Relaxed structures from a DFT study of these cases:
- H2 adsorbed on a full inhibitor layer of methanesulfonic acid (bound by MeSO3H → CH3SO3* + ½ H2; 5.6 per nm²) on bare TiN(100)
- the reaction CH3O3S* + H2 → MeSO3H + H* at a full inhibitor layer of methanesulfonic acid (bound by MeSO3H → CH3SO3* + ½ H2; 5.6 per nm²) on bare TiN(100)

They can include metastable forms and reference structures, such as a clean host or a free molecule. Learned potentials proposed many of the starting structures, and made any amorphous part.

A slab (C10H30N80O30S10Ti80), relaxed in r2SCAN+rVV10 with the first 80 atoms held:
240
Lattice="13.3585 0 0 0 13.3585 0 0 0 27.5" pbc="T T F"
N 0 0 6
N 6.679 0 6
Ti 4.676 0.668 6
Ti 11.355 0.668 6
N 2.672 1.336 6
N 9.351 1.336 6
Ti 0.668 2.004 6
Ti 7.347 2.004 6
N 5.343 2.672 6
N 12.023 2.672 6
Ti 3.34 3.34 6
Ti 10.019 3.34 6
N 1.336 4.008 6
N 8.015 4.008 6
Ti 6.011 4.676 6
Ti 12.691 4.676 6
N 4.008 5.343 6
N 10.687 5.343 6
Ti 2.004 6.011 6
Ti 8.683 6.011 6
N 0 6.679 6
N 6.679 6.679 6
Ti 4.676 7.347 6
Ti 11.355 7.347 6
N 2.672 8.015 6
N 9.351 8.015 6
Ti 0.668 8.683 6
Ti 7.347 8.683 6
N 5.343 9.351 6
N 12.023 9.351 6
Ti 3.34 10.019 6
Ti 10.019 10.019 6
N 1.336 10.687 6
N 8.015 10.687 6
Ti 6.011 11.355 6
Ti 12.691 11.355 6
N 4.008 12.023 6
N 10.687 12.023 6
Ti 2.004 12.691 6
Ti 8.683 12.691 6
Ti 0 0 8.112
Ti 6.679 0 8.112
N 4.676 0.668 8.112
N 11.355 0.668 8.112
Ti 2.672 1.336 8.112
Ti 9.351 1.336 8.112
N 0.668 2.004 8.112
N 7.347 2.004 8.112
Ti 5.343 2.672 8.112
Ti 12.023 2.672 8.112
N 3.34 3.34 8.112
N 10.019 3.34 8.112
Ti 1.336 4.008 8.112
Ti 8.015 4.008 8.112
N 6.011 4.676 8.112
N 12.691 4.676 8.112
Ti 4.008 5.343 8.112
Ti 10.687 5.343 8.112
N 2.004 6.011 8.112
N 8.683 6.011 8.112
Ti 0 6.679 8.112
Ti 6.679 6.679 8.112
N 4.676 7.347 8.112
N 11.355 7.347 8.112
Ti 2.672 8.015 8.112
Ti 9.351 8.015 8.112
N 0.668 8.683 8.112
N 7.347 8.683 8.112
Ti 5.343 9.351 8.112
Ti 12.023 9.351 8.112
N 3.34 10.019 8.112
N 10.019 10.019 8.112
Ti 1.336 10.687 8.112
Ti 8.015 10.687 8.112
N 6.011 11.355 8.112
N 12.691 11.355 8.112
Ti 4.008 12.023 8.112
Ti 10.687 12.023 8.112
N 2.004 12.691 8.112
N 8.683 12.691 8.112
Ti 4.677 0.664 10.224
Ti 11.353 0.671 10.227
Ti 0.67 2.002 10.224
Ti 7.345 2.008 10.226
Ti 3.338 3.344 10.227
Ti 10.02 3.336 10.224
Ti 6.013 4.672 10.225
Ti 12.689 4.679 10.227
Ti 2.006 6.008 10.224
Ti 8.682 6.015 10.226
Ti 11.357 7.344 10.224
Ti 4.673 7.35 10.227
Ti 0.666 8.686 10.227
Ti 7.349 8.68 10.225
Ti 3.341 10.017 10.224
Ti 10.018 10.023 10.227
Ti 6.01 11.357 10.227
Ti 12.692 11.352 10.225
Ti 2.001 12.694 10.227
Ti 8.684 12.687 10.224
N 6.681 0.001 10.257
N 13.356 0 10.257
N 2.673 1.337 10.257
N 9.349 1.335 10.257
N 5.341 2.671 10.257
N 12.024 2.673 10.257
N 1.334 4.007 10.257
N 8.017 4.009 10.257
N 4.01 5.345 10.257
N 10.686 5.342 10.257
N 0.002 6.68 10.257
N 6.678 6.679 10.257
N 2.67 8.015 10.257
N 9.353 8.016 10.257
N 5.344 9.352 10.257
N 12.021 9.35 10.257
N 1.337 10.688 10.257
N 8.014 10.686 10.257
N 4.006 12.022 10.257
N 10.689 12.024 10.257
N 4.684 0.65 12.289
N 11.346 0.687 12.295
N 0.677 1.986 12.289
N 7.338 2.023 12.294
N 10.028 3.322 12.288
N 3.33 3.359 12.293
N 6.021 4.658 12.288
N 12.682 4.695 12.294
N 2.013 5.994 12.289
N 8.674 6.03 12.294
N 11.364 7.329 12.288
N 4.666 7.366 12.294
N 0.659 8.702 12.294
N 7.357 8.666 12.288
N 3.348 10.001 12.288
N 10.009 10.038 12.294
N 12.699 11.338 12.288
N 6.002 11.374 12.293
N 1.994 12.71 12.293
N 8.692 12.673 12.288
Ti 6.681 0.001 12.366
Ti 13.355 0 12.367
Ti 2.672 1.336 12.366
Ti 9.35 1.335 12.366
Ti 5.342 2.67 12.366
Ti 12.025 2.673 12.366
Ti 1.334 4.007 12.366
Ti 8.017 4.008 12.366
Ti 4.009 5.346 12.366
Ti 10.685 5.344 12.366
Ti 0.002 6.679 12.366
Ti 6.68 6.678 12.366
Ti 2.669 8.015 12.366
Ti 9.353 8.017 12.366
Ti 12.022 9.35 12.366
Ti 5.343 9.35 12.366
Ti 1.338 10.688 12.366
Ti 8.013 10.686 12.366
Ti 4.008 12.023 12.367
Ti 10.688 12.023 12.366
O 6.93 0.114 14.389
O 9.11 1.204 14.389
O 2.922 1.451 14.39
O 5.101 2.541 14.39
O 12.273 2.787 14.39
O 1.094 3.876 14.39
O 8.266 4.122 14.39
O 10.446 5.212 14.39
O 4.258 5.457 14.389
O 6.438 6.548 14.389
O 0.25 6.794 14.39
O 2.43 7.884 14.389
O 9.601 8.13 14.39
O 11.781 9.22 14.39
O 5.593 9.466 14.39
O 7.773 10.556 14.39
O 1.586 10.802 14.39
O 3.766 11.891 14.39
O 10.937 12.137 14.39
O 13.118 13.227 14.39
S 7.96 0.779 15.242
S 3.952 2.115 15.242
S 13.303 3.451 15.243
S 9.296 4.786 15.242
S 5.288 6.122 15.241
S 1.28 7.458 15.242
S 10.632 8.795 15.242
S 6.623 10.13 15.242
S 2.616 11.466 15.242
S 11.968 12.802 15.243
H 4.978 0.065 15.783
H 0.97 1.4 15.784
H 10.321 2.735 15.783
H 6.314 4.072 15.783
H 2.306 5.408 15.784
H 11.657 6.744 15.784
H 7.65 8.08 15.783
H 3.642 9.415 15.782
H 12.994 10.751 15.784
H 8.985 12.086 15.783
O 11.434 0.51 16.041
O 7.426 1.845 16.04
O 3.418 3.182 16.041
O 12.77 4.518 16.042
O 8.763 5.853 16.041
O 4.754 7.189 16.04
O 0.747 8.525 16.04
O 10.098 9.861 16.04
O 6.09 11.197 16.041
O 2.084 12.533 16.041
C 4.56 0.898 16.342
C 0.553 2.233 16.343
C 9.904 3.569 16.342
C 5.897 4.905 16.342
C 1.889 6.242 16.342
C 11.24 7.578 16.342
C 7.232 8.913 16.342
C 3.225 10.248 16.342
C 12.576 11.585 16.342
C 8.568 12.92 16.341
H 9.334 0.049 16.939
H 3.711 0.578 16.94
H 5.326 1.386 16.94
H 13.061 1.914 16.94
H 1.318 2.721 16.941
H 9.055 3.249 16.94
H 10.67 4.056 16.94
H 5.047 4.586 16.94
H 6.662 5.394 16.94
H 1.039 5.922 16.94
H 2.654 6.73 16.941
H 10.39 7.258 16.94
H 12.005 8.066 16.94
H 6.383 8.593 16.939
H 7.997 9.401 16.941
H 2.376 9.929 16.94
H 3.991 10.736 16.94
H 11.727 11.265 16.94
H 13.341 12.073 16.941
H 7.719 12.6 16.939

A slab (C10H32N80O30S10Ti80), relaxed in r2SCAN+rVV10 with the first 80 atoms held:
242
Lattice="13.3585 0 0 0 13.3585 0 0 0 27.5" pbc="T T F"
N 0 0 6
N 6.679 0 6
Ti 4.676 0.668 6
Ti 11.355 0.668 6
N 2.672 1.336 6
N 9.351 1.336 6
Ti 0.668 2.004 6
Ti 7.347 2.004 6
N 5.343 2.672 6
N 12.023 2.672 6
Ti 3.34 3.34 6
Ti 10.019 3.34 6
N 1.336 4.008 6
N 8.015 4.008 6
Ti 6.011 4.676 6
Ti 12.691 4.676 6
N 4.008 5.343 6
N 10.687 5.343 6
Ti 2.004 6.011 6
Ti 8.683 6.011 6
N 0 6.679 6
N 6.679 6.679 6
Ti 4.676 7.347 6
Ti 11.355 7.347 6
N 2.672 8.015 6
N 9.351 8.015 6
Ti 0.668 8.683 6
Ti 7.347 8.683 6
N 5.343 9.351 6
N 12.023 9.351 6
Ti 3.34 10.019 6
Ti 10.019 10.019 6
N 1.336 10.687 6
N 8.015 10.687 6
Ti 6.011 11.355 6
Ti 12.691 11.355 6
N 4.008 12.023 6
N 10.687 12.023 6
Ti 2.004 12.691 6
Ti 8.683 12.691 6
Ti 0 0 8.112
Ti 6.679 0 8.112
N 4.676 0.668 8.112
N 11.355 0.668 8.112
Ti 2.672 1.336 8.112
Ti 9.351 1.336 8.112
N 0.668 2.004 8.112
N 7.347 2.004 8.112
Ti 5.343 2.672 8.112
Ti 12.023 2.672 8.112
N 3.34 3.34 8.112
N 10.019 3.34 8.112
Ti 1.336 4.008 8.112
Ti 8.015 4.008 8.112
N 6.011 4.676 8.112
N 12.691 4.676 8.112
Ti 4.008 5.343 8.112
Ti 10.687 5.343 8.112
N 2.004 6.011 8.112
N 8.683 6.011 8.112
Ti 0 6.679 8.112
Ti 6.679 6.679 8.112
N 4.676 7.347 8.112
N 11.355 7.347 8.112
Ti 2.672 8.015 8.112
Ti 9.351 8.015 8.112
N 0.668 8.683 8.112
N 7.347 8.683 8.112
Ti 5.343 9.351 8.112
Ti 12.023 9.351 8.112
N 3.34 10.019 8.112
N 10.019 10.019 8.112
Ti 1.336 10.687 8.112
Ti 8.015 10.687 8.112
N 6.011 11.355 8.112
N 12.691 11.355 8.112
Ti 4.008 12.023 8.112
Ti 10.687 12.023 8.112
N 2.004 12.691 8.112
N 8.683 12.691 8.112
Ti 4.677 0.665 10.224
Ti 11.353 0.671 10.227
Ti 0.67 2 10.224
Ti 7.346 2.007 10.227
Ti 3.338 3.343 10.227
Ti 10.021 3.337 10.224
Ti 6.013 4.672 10.224
Ti 12.689 4.679 10.227
Ti 2.006 6.008 10.224
Ti 8.681 6.014 10.227
Ti 11.356 7.344 10.224
Ti 4.674 7.35 10.227
Ti 0.666 8.686 10.227
Ti 7.349 8.68 10.224
Ti 3.341 10.016 10.224
Ti 10.017 10.022 10.227
Ti 6.01 11.358 10.227
Ti 12.692 11.352 10.224
Ti 2.002 12.694 10.227
Ti 8.685 12.687 10.224
N 6.681 0.001 10.257
N 13.357 -0.001 10.257
N 2.673 1.337 10.257
N 9.349 1.335 10.257
N 5.342 2.671 10.257
N 12.024 2.672 10.257
N 1.334 4.007 10.257
N 8.017 4.008 10.257
N 4.009 5.344 10.257
N 10.685 5.343 10.257
N 0.002 6.68 10.257
N 6.678 6.678 10.257
N 2.67 8.014 10.257
N 9.353 8.016 10.257
N 5.345 9.352 10.257
N 12.021 9.35 10.257
N 1.338 10.688 10.257
N 8.013 10.686 10.257
N 4.006 12.022 10.257
N 10.688 12.023 10.257
N 4.684 0.65 12.289
N 11.346 0.687 12.294
N 0.677 1.986 12.288
N 7.338 2.023 12.294
N 10.028 3.322 12.289
N 3.33 3.358 12.294
N 6.02 4.658 12.289
N 12.681 4.694 12.294
N 2.013 5.994 12.288
N 8.674 6.03 12.294
N 11.364 7.329 12.288
N 4.666 7.366 12.294
N 0.659 8.702 12.294
N 7.356 8.665 12.289
N 3.348 10.001 12.288
N 10.01 10.038 12.294
N 12.699 11.337 12.289
N 6.002 11.374 12.294
N 1.995 12.709 12.294
N 8.692 12.673 12.288
Ti 6.681 0.001 12.366
Ti 13.357 -0.001 12.367
Ti 2.674 1.337 12.366
Ti 9.349 1.335 12.366
Ti 5.342 2.671 12.367
Ti 12.025 2.672 12.365
Ti 1.334 4.006 12.365
Ti 8.017 4.008 12.366
Ti 4.009 5.344 12.367
Ti 10.685 5.342 12.367
Ti 0.002 6.68 12.367
Ti 6.677 6.678 12.366
Ti 2.67 8.014 12.367
Ti 9.353 8.016 12.367
Ti 5.346 9.352 12.366
Ti 12.021 9.35 12.367
Ti 1.338 10.687 12.367
Ti 8.013 10.686 12.367
Ti 4.005 12.021 12.367
Ti 10.689 12.024 12.367
O 6.929 0.114 14.389
O 9.109 1.204 14.39
O 2.921 1.45 14.39
O 5.101 2.54 14.39
O 12.273 2.785 14.39
O 1.095 3.875 14.39
O 8.265 4.122 14.389
O 10.445 5.211 14.39
O 4.258 5.458 14.39
O 6.438 6.547 14.389
O 0.251 6.794 14.39
O 2.431 7.884 14.389
O 9.602 8.129 14.39
O 11.782 9.219 14.39
O 5.594 9.465 14.389
O 7.774 10.555 14.389
O 1.586 10.801 14.389
O 3.766 11.891 14.39
O 10.937 12.138 14.39
O 13.117 13.227 14.39
S 7.959 0.779 15.242
S 3.951 2.115 15.242
S 13.303 3.451 15.241
S 9.295 4.787 15.242
S 5.288 6.123 15.242
S 1.281 7.459 15.242
S 10.631 8.794 15.242
S 6.624 10.13 15.242
S 2.616 11.466 15.242
S 11.967 12.802 15.243
H 4.977 0.065 15.785
H 0.969 1.402 15.792
H 10.322 2.736 15.785
H 6.313 4.071 15.785
H 2.304 5.407 15.784
H 11.657 6.744 15.787
H 7.649 8.079 15.785
H 3.642 9.415 15.785
H 12.992 10.751 15.785
H 8.985 12.087 15.785
O 11.434 0.511 16.04
O 7.425 1.846 16.039
O 3.417 3.182 16.04
O 12.768 4.521 16.034
O 8.761 5.854 16.039
O 4.755 7.191 16.039
O 0.747 8.526 16.04
O 10.097 9.862 16.039
O 6.09 11.198 16.04
O 2.082 12.534 16.04
C 4.56 0.898 16.343
C 0.551 2.238 16.347
C 9.901 3.569 16.343
C 5.896 4.906 16.343
C 1.891 6.243 16.342
C 11.24 7.578 16.344
C 7.232 8.914 16.343
C 3.224 10.25 16.343
C 12.575 11.585 16.343
C 8.568 12.921 16.343
H 9.333 0.051 16.941
H 3.71 0.579 16.941
H 5.324 1.387 16.941
H 13.059 1.922 16.945
H 1.315 2.729 16.944
H 9.05 3.248 16.937
H 10.662 4.058 16.946
H 5.046 4.587 16.941
H 6.661 5.394 16.941
H 1.044 5.929 16.946
H 2.659 6.731 16.936
H 10.39 7.259 16.943
H 12.004 8.067 16.943
H 6.383 8.595 16.941
H 7.998 9.402 16.94
H 2.375 9.931 16.941
H 3.989 10.738 16.941
H 11.725 11.266 16.941
H 13.34 12.074 16.941
H 7.718 12.602 16.941
H 12.414 5.298 18.427
H 12.334 5.541 19.125

A slab (C10H30N80O30S10Ti80), relaxed in r2SCAN+rVV10 with the first 80 atoms held:
240
Lattice="13.3585 0 0 0 13.3585 0 0 0 27.5" pbc="T T F"
N 0 0 6
N 6.679 0 6
Ti 4.676 0.668 6
Ti 11.355 0.668 6
N 2.672 1.336 6
N 9.351 1.336 6
Ti 0.668 2.004 6
Ti 7.347 2.004 6
N 5.343 2.672 6
N 12.023 2.672 6
Ti 3.34 3.34 6
Ti 10.019 3.34 6
N 1.336 4.008 6
N 8.015 4.008 6
Ti 6.011 4.676 6
Ti 12.691 4.676 6
N 4.008 5.343 6
N 10.687 5.343 6
Ti 2.004 6.011 6
Ti 8.683 6.011 6
N 0 6.679 6
N 6.679 6.679 6
Ti 4.676 7.347 6
Ti 11.355 7.347 6
N 2.672 8.015 6
N 9.351 8.015 6
Ti 0.668 8.683 6
Ti 7.347 8.683 6
N 5.343 9.351 6
N 12.023 9.351 6
Ti 3.34 10.019 6
Ti 10.019 10.019 6
N 1.336 10.687 6
N 8.015 10.687 6
Ti 6.011 11.355 6
Ti 12.691 11.355 6
N 4.008 12.023 6
N 10.687 12.023 6
Ti 2.004 12.691 6
Ti 8.683 12.691 6
Ti 0 0 8.112
Ti 6.679 0 8.112
N 4.676 0.668 8.112
N 11.355 0.668 8.112
Ti 2.672 1.336 8.112
Ti 9.351 1.336 8.112
N 0.668 2.004 8.112
N 7.347 2.004 8.112
Ti 5.343 2.672 8.112
Ti 12.023 2.672 8.112
N 3.34 3.34 8.112
N 10.019 3.34 8.112
Ti 1.336 4.008 8.112
Ti 8.015 4.008 8.112
N 6.011 4.676 8.112
N 12.691 4.676 8.112
Ti 4.008 5.343 8.112
Ti 10.687 5.343 8.112
N 2.004 6.011 8.112
N 8.683 6.011 8.112
Ti 0 6.679 8.112
Ti 6.679 6.679 8.112
N 4.676 7.347 8.112
N 11.355 7.347 8.112
Ti 2.672 8.015 8.112
Ti 9.351 8.015 8.112
N 0.668 8.683 8.112
N 7.347 8.683 8.112
Ti 5.343 9.351 8.112
Ti 12.023 9.351 8.112
N 3.34 10.019 8.112
N 10.019 10.019 8.112
Ti 1.336 10.687 8.112
Ti 8.015 10.687 8.112
N 6.011 11.355 8.112
N 12.691 11.355 8.112
Ti 4.008 12.023 8.112
Ti 10.687 12.023 8.112
N 2.004 12.691 8.112
N 8.683 12.691 8.112
Ti 4.677 0.665 10.224
Ti 11.353 0.671 10.227
Ti 0.669 2.001 10.224
Ti 7.345 2.007 10.227
Ti 3.338 3.343 10.227
Ti 10.02 3.336 10.224
Ti 6.013 4.672 10.224
Ti 12.689 4.679 10.227
Ti 2.005 6.008 10.224
Ti 8.681 6.015 10.227
Ti 11.356 7.344 10.224
Ti 4.673 7.35 10.227
Ti 0.666 8.687 10.227
Ti 7.349 8.68 10.224
Ti 3.341 10.016 10.224
Ti 10.017 10.023 10.227
Ti 6.01 11.358 10.227
Ti 12.692 11.352 10.224
Ti 2.002 12.694 10.227
Ti 8.684 12.687 10.224
N 6.681 0.001 10.257
N 13.357 -0.001 10.257
N 2.673 1.337 10.257
N 9.349 1.335 10.257
N 5.342 2.671 10.257
N 12.024 2.673 10.257
N 1.334 4.007 10.257
N 8.017 4.009 10.257
N 4.009 5.344 10.257
N 10.685 5.343 10.257
N 0.001 6.68 10.257
N 6.677 6.679 10.257
N 2.67 8.015 10.257
N 9.353 8.016 10.257
N 5.345 9.352 10.257
N 12.021 9.35 10.257
N 1.337 10.688 10.257
N 8.013 10.686 10.257
N 4.006 12.022 10.257
N 10.688 12.024 10.257
N 4.684 0.65 12.289
N 11.345 0.687 12.294
N 0.676 1.986 12.289
N 7.338 2.023 12.294
N 10.027 3.322 12.288
N 3.33 3.359 12.293
N 6.02 4.658 12.288
N 12.681 4.694 12.294
N 2.012 5.994 12.289
N 8.673 6.03 12.294
N 11.363 7.33 12.288
N 4.666 7.366 12.294
N 0.659 8.702 12.294
N 7.356 8.666 12.288
N 3.348 10.001 12.288
N 10.009 10.038 12.294
N 12.699 11.337 12.288
N 6.002 11.374 12.293
N 1.994 12.71 12.293
N 8.692 12.673 12.288
Ti 6.681 0.001 12.367
Ti 13.356 0 12.367
Ti 2.673 1.336 12.367
Ti 9.35 1.335 12.366
Ti 5.341 2.671 12.367
Ti 12.025 2.673 12.367
Ti 1.334 4.007 12.367
Ti 8.017 4.008 12.367
Ti 4.009 5.345 12.367
Ti 10.684 5.343 12.367
Ti 0.002 6.679 12.367
Ti 6.678 6.678 12.367
Ti 2.669 8.014 12.367
Ti 9.353 8.017 12.367
Ti 12.021 9.35 12.367
Ti 5.344 9.351 12.366
Ti 1.338 10.688 12.367
Ti 8.013 10.686 12.367
Ti 4.007 12.022 12.367
Ti 10.688 12.023 12.367
O 6.929 0.114 14.389
O 9.109 1.204 14.39
O 2.921 1.451 14.39
O 5.101 2.541 14.39
O 12.272 2.786 14.39
O 1.094 3.876 14.39
O 8.265 4.122 14.39
O 10.445 5.212 14.39
O 4.258 5.458 14.39
O 6.437 6.548 14.39
O 0.25 6.794 14.39
O 2.43 7.884 14.39
O 9.601 8.13 14.39
O 11.781 9.22 14.39
O 5.593 9.466 14.39
O 7.773 10.556 14.39
O 1.586 10.802 14.389
O 3.766 11.892 14.39
O 10.937 12.137 14.389
O 13.117 13.227 14.389
S 7.959 0.78 15.242
S 3.951 2.116 15.242
S 13.302 3.452 15.242
S 9.295 4.787 15.243
S 5.287 6.123 15.242
S 1.279 7.459 15.243
S 10.631 8.795 15.242
S 6.623 10.131 15.242
S 2.615 11.467 15.242
S 11.967 12.803 15.242
H 4.977 0.066 15.786
H 0.969 1.401 15.786
H 10.32 2.737 15.786
H 6.313 4.073 15.786
H 2.305 5.409 15.786
H 11.656 6.745 15.786
H 7.648 8.08 15.786
H 3.641 9.416 15.786
H 12.992 10.752 15.786
H 8.985 12.088 15.786
O 11.433 0.512 16.039
O 7.425 1.848 16.039
O 3.417 3.184 16.039
O 12.769 4.52 16.039
O 8.761 5.855 16.039
O 4.753 7.191 16.039
O 0.746 8.527 16.039
O 10.097 9.863 16.039
O 6.089 11.199 16.039
O 2.082 12.535 16.039
C 4.559 0.9 16.344
C 0.552 2.236 16.344
C 9.903 3.571 16.344
C 5.895 4.907 16.344
C 1.888 6.243 16.344
C 11.239 7.579 16.344
C 7.231 8.915 16.344
C 3.223 10.251 16.344
C 12.575 11.587 16.344
C 8.567 12.922 16.344
H 9.332 0.053 16.942
H 3.709 0.581 16.941
H 5.324 1.389 16.942
H 13.06 1.917 16.942
H 1.317 2.725 16.942
H 9.053 3.253 16.942
H 10.668 4.06 16.942
H 5.045 4.589 16.942
H 6.66 5.396 16.942
H 1.038 5.924 16.942
H 2.653 6.732 16.942
H 10.388 7.26 16.942
H 12.003 8.068 16.942
H 6.381 8.596 16.942
H 7.996 9.404 16.942
H 2.373 9.933 16.942
H 3.988 10.74 16.942
H 11.724 11.268 16.942
H 13.339 12.076 16.942
H 7.717 12.603 16.941

A slab (C9H28N80O27S9Ti80), relaxed in r2SCAN+rVV10 with the first 80 atoms held:
233
Lattice="13.3585 0 0 0 13.3585 0 0 0 27.5" pbc="T T F"
N 0 0 6
N 6.679 0 6
Ti 4.676 0.668 6
Ti 11.355 0.668 6
N 2.672 1.336 6
N 9.351 1.336 6
Ti 0.668 2.004 6
Ti 7.347 2.004 6
N 5.343 2.672 6
N 12.023 2.672 6
Ti 3.34 3.34 6
Ti 10.019 3.34 6
N 1.336 4.008 6
N 8.015 4.008 6
Ti 6.011 4.676 6
Ti 12.691 4.676 6
N 4.008 5.343 6
N 10.687 5.343 6
Ti 2.004 6.011 6
Ti 8.683 6.011 6
N 0 6.679 6
N 6.679 6.679 6
Ti 4.676 7.347 6
Ti 11.355 7.347 6
N 2.672 8.015 6
N 9.351 8.015 6
Ti 0.668 8.683 6
Ti 7.347 8.683 6
N 5.343 9.351 6
N 12.023 9.351 6
Ti 3.34 10.019 6
Ti 10.019 10.019 6
N 1.336 10.687 6
N 8.015 10.687 6
Ti 6.011 11.355 6
Ti 12.691 11.355 6
N 4.008 12.023 6
N 10.687 12.023 6
Ti 2.004 12.691 6
Ti 8.683 12.691 6
Ti 0 0 8.112
Ti 6.679 0 8.112
N 4.676 0.668 8.112
N 11.355 0.668 8.112
Ti 2.672 1.336 8.112
Ti 9.351 1.336 8.112
N 0.668 2.004 8.112
N 7.347 2.004 8.112
Ti 5.343 2.672 8.112
Ti 12.023 2.672 8.112
N 3.34 3.34 8.112
N 10.019 3.34 8.112
Ti 1.336 4.008 8.112
Ti 8.015 4.008 8.112
N 6.011 4.676 8.112
N 12.691 4.676 8.112
Ti 4.008 5.343 8.112
Ti 10.687 5.343 8.112
N 2.004 6.011 8.112
N 8.683 6.011 8.112
Ti 0 6.679 8.112
Ti 6.679 6.679 8.112
N 4.676 7.347 8.112
N 11.355 7.347 8.112
Ti 2.672 8.015 8.112
Ti 9.351 8.015 8.112
N 0.668 8.683 8.112
N 7.347 8.683 8.112
Ti 5.343 9.351 8.112
Ti 12.023 9.351 8.112
N 3.34 10.019 8.112
N 10.019 10.019 8.112
Ti 1.336 10.687 8.112
Ti 8.015 10.687 8.112
N 6.011 11.355 8.112
N 12.691 11.355 8.112
Ti 4.008 12.023 8.112
Ti 10.687 12.023 8.112
N 2.004 12.691 8.112
N 8.683 12.691 8.112
Ti 4.675 0.666 10.227
Ti 11.353 0.669 10.225
Ti 0.665 2.004 10.23
Ti 7.341 1.987 10.219
Ti 3.337 3.342 10.229
Ti 10.043 3.345 10.215
N 8.016 4.008 10.238
Ti 5.993 4.682 10.22
Ti 12.681 4.683 10.225
N 10.686 5.343 10.216
Ti 2.01 6.005 10.231
Ti 8.699 6.028 10.219
Ti 11.354 7.333 10.223
Ti 4.673 7.353 10.231
Ti 0.666 8.687 10.232
Ti 7.346 8.68 10.225
Ti 3.342 10.015 10.228
Ti 10.019 10.018 10.231
Ti 6.012 11.364 10.232
Ti 12.692 11.353 10.227
Ti 2.002 12.693 10.23
Ti 8.688 12.686 10.224
N 13.357 0 10.261
N 2.671 1.337 10.261
N 9.352 1.339 10.252
N 5.342 2.672 10.253
N 12.028 2.672 10.259
N 1.333 4.007 10.266
N 4.005 5.346 10.259
N 0.004 6.68 10.261
N 6.681 6.679 10.254
N 2.67 8.014 10.262
N 9.353 8.02 10.255
N 12.021 9.348 10.263
N 5.346 9.354 10.261
N 1.337 10.687 10.26
N 8.014 10.686 10.259
N 4.006 12.022 10.26
N 10.689 12.021 10.26
N 6.681 13.357 10.26
Ti 8.018 4.009 12.22
N 4.686 0.654 12.293
N 11.344 0.687 12.288
N 0.675 1.986 12.295
N 7.344 2.033 12.291
N 10.012 3.341 12.317
N 3.329 3.36 12.297
N 6.03 4.657 12.293
N 12.678 4.693 12.287
N 2.013 5.992 12.296
N 8.678 6.005 12.324
N 11.359 7.327 12.284
N 4.672 7.366 12.304
N 0.658 8.7 12.3
N 7.356 8.667 12.289
N 3.35 10.002 12.291
N 10.011 10.036 12.298
N 12.698 11.333 12.292
N 6.005 11.379 12.3
N 1.994 12.71 12.297
N 8.693 12.677 12.288
Ti 6.694 0.015 12.378
Ti 13.353 -0.001 12.377
Ti 2.67 1.337 12.372
Ti 9.36 1.346 12.36
Ti 5.34 2.671 12.36
Ti 12.014 2.677 12.383
Ti 1.333 4.005 12.39
Ti 4.023 5.347 12.368
Ti 10.674 5.34 12.42
Ti -0.001 6.677 12.375
Ti 6.687 6.676 12.359
Ti 2.67 8.012 12.375
Ti 9.346 8.007 12.366
Ti 12.015 9.346 12.375
Ti 5.35 9.35 12.372
Ti 1.338 10.687 12.371
Ti 8.015 10.688 12.369
Ti 4.012 12.025 12.369
Ti 10.685 12.02 12.376
H 10.6 5.314 14.136
O 6.971 0.197 14.4
O 9.183 1.232 14.367
O 2.919 1.464 14.401
O 5.097 2.557 14.38
O 12.236 2.749 14.384
O 1.035 3.882 14.4
O 4.319 5.457 14.408
O 6.505 6.555 14.398
O 0.259 6.787 14.388
O 2.438 7.881 14.405
O 9.528 8.129 14.39
O 11.749 9.15 14.401
O 5.609 9.487 14.402
O 7.792 10.58 14.4
O 1.593 10.801 14.394
O 3.77 11.895 14.39
O 10.924 12.115 14.396
O 13.105 13.209 14.391
S 8.004 0.905 15.219
S 3.955 2.13 15.243
S 13.23 3.453 15.246
S 6.628 10.18 15.246
S 2.622 11.47 15.245
S 5.363 6.097 15.252
S 1.286 7.441 15.25
S 10.611 8.696 15.252
S 11.965 12.767 15.253
H 11.476 6.529 15.563
H 6.449 4.041 15.659
H 12.991 10.7 15.744
H 4.992 0.08 15.763
H 0.933 1.431 15.81
H 2.327 5.388 15.753
H 7.625 8.145 15.831
H 3.651 9.42 15.785
O 7.503 2.06 15.909
H 8.947 12.226 15.891
O 3.433 3.198 16.048
O 12.659 4.519 16.013
O 6.092 11.267 16.013
O 2.091 12.538 16.042
O 11.441 0.458 16.074
O 4.844 7.126 16.106
O 0.745 8.494 16.063
O 10.139 9.719 16.142
C 11.166 7.344 16.214
C 4.593 0.916 16.331
C 6.064 4.853 16.268
C 1.898 6.205 16.327
C 3.23 10.251 16.345
C 12.583 11.526 16.319
C 0.505 2.264 16.362
C 7.217 8.987 16.383
C 8.54 13.095 16.406
H 6.863 5.332 16.832
H 10.315 7.039 16.823
H 11.988 7.698 16.832
H 5.377 1.408 16.902
H 1.267 2.773 16.947
H 5.279 4.487 16.926
H 1.047 5.864 16.912
H 2.656 6.685 16.943
H 2.378 9.927 16.938
H 3.99 10.74 16.949
H 11.739 11.197 16.92
H 13.354 12.002 16.92
H 9.302 0.227 17.006
H 3.765 0.599 16.96
H 13.024 1.939 16.97
H 6.36 8.684 16.979
H 7.986 9.476 16.974
H 7.661 12.822 16.985
